Simulation summary

With r2SCAN+U, we obtain for ilmenite-type MnSnO3 in R-3 an energy above the ground-state hull of 1 meV per atom, a ρ of 6.08 g/cc and a DFT+SOC formation energy of -1.976 eV atom⁻¹.
Calculations on Au3Ga2 in Pnma with r2SCAN yield a mean Bader charge on gold atoms of -0.48 e and a mean Bader charge on gallium atoms of 0.72 e.